Sn5RhLa in P4/mmm, No. 123; optB88-vdW; electronic DOS in a window of about ±0.4 eV centered on the Fermi energy 0.496 states/eV per atom
Hf2Ti2VN5 in R-3m; BEEF-vdW; electronic DOS in a window of about ±0.4 eV centered on the Fermi energy 0.493 states/eV per atom
Co8Ta3Ti in P-4m2, No. 115, tantalum-site vanadium (next to 12 Co and 4 Ta), 1 of 6 replaced; DFT-PBEsol; electronic DOS in a window of about ±0.4 eV centered on the Fermi energy 1.445 states/eV per atom; spin polarisation near the Fermi level -8.57 %; net spin magnetisation per cell 5.067 Bohr magnetons; largest on-site spin moment 0.379 Bohr magnetons
ZnNiRhTa in I-4m2, No. 119, tantalum-site tungsten, 1 of 8 replaced; SOGGA (remark: doubtful: the average over energy may be far from the value at the Fermi level itself, and can even change the other way); electronic DOS in a window of about ±0.4 eV centered on the Fermi energy 0.594 states/eV per atom
PdLaSi in P213, No. 198, lanthanum-site barium, Ba doping level: 25%; optB88-vdW (remark: doubtful: the average over energy may be far from the value at the Fermi level itself, and can even change the other way); electronic DOS in a window of about ±0.4 eV centered on the Fermi energy 0.570 states/eV per atom
Co6MoNb in Pmm2, No. 25; DFT-r2SCAN; electronic DOS in a window of about ±0.4 eV centered on the Fermi energy 0.855 states/eV per atom; spin polarisation near the Fermi level -40.97 %; largest on-site spin moment 1.392 Bohr magnetons
Zn2LiCu2Au4 in C2/m, No. 12; DFT-r2SCAN; electronic DOS in a window of about ±0.4 eV centered on the Fermi energy 0.250 states/eV per atom; mixing energy relative to Au4Cu2Zn3 and Au4Cu2Li3 in the C2/m structure -10.01 meV per atom
MoWTaSi6 in I4mm, No. 107; DFT-r2SCAN; electronic DOS in a window of about ±0.4 eV centered on the Fermi energy 0.192 states/eV per atom